First-principles data

| compound | case | theory | remark | band composition (share of the assigned motion) [%] |
|---|---|---|---|---|
| amorphous SiO$_2$ surface model (OH coverage = 4.1 nm⁻²) | band of the Si-O stretch of OH bonded to Si (mixed with the motion of the slab's own bonds; the lower in wavenumber of 2 such; one mode per cell) at the reacting site before the step O-H* + SiPh(OMe)3 → O-SiPh(OMe)2* + MeOH, 1.5 nm² cell | r2SCAN+rVV10 | one small patch, and a learned potential made the glass; less sure, as it couples to atoms that were held | 60 |